## Be7Nb2MoN10 (Cm)
r²SCAN results
calculated smallest direct gap: 2.87 eV

## HfRuPt2 (P4/mmm)
r²SCAN results
shear modulus μ: 142.4 GPa

## CsTlSnSe3 (P-1)
r2SCAN+rVV10 results
net magnetic moment μ: 0.00 μ_B/atom

## ordered Hg0.5Zn0.5S (I-42d)
r²SCAN results
remark: the crystal is unstable
energy release (−ΔE) on reactive uptake of O2: 3.74 eV per molecule

## NaCrSi2O6 (C2/c)
GGA-PBE results
calculated E_g: 2.11 eV

## Heusler UPd2In
r²SCAN results
ΔH_f: -0.52 eV per atom

## YGa2 (P6/mmm)
GGA-PBE results
calculated E_g: 0.00 eV
expt.: band gap = 0 eV (C32, a metal, no gap)

## LiCd2Te2F13 (C2)
r2SCAN+D4 results
ΔH_f: -2.40 eV per atom

## Lu2OSe2 (Pnma)
r2SCAN+rVV10 results
volumetric mass density: 8.52 g/cm³
formation energy ΔE_cp relative to the most competing phases: 25 meV/atom
cohesive energy of the solid: 6.21 eV per atom

## Ag2MnGaO4 (C2/m), double counting: following, kelvin: 600
PBEsol+DMFT at 600 K, paramagnetic results
paramagnetic DFT+DMFT gap: 1.4 eV
DMFT long-time local moment along one axis in the paramagnetic state, maximum over sites: 3.9 μB
largest instantaneous local magnetic moment along one axis from DMFT: 3.96 μB

## Ce2HfO6 (I4/mmm)
r2SCAN+rVV10 results
net magnetic moment μ: 0.00 μ_B/atom

## PdTa2O6 (P42/mnm)
r²SCAN results
maximum local magnetic moment: 1.27 μB
magnetization: 0.00 T
E(lowest non-FM order) − E(FM): -32.2 meV per magnetic atom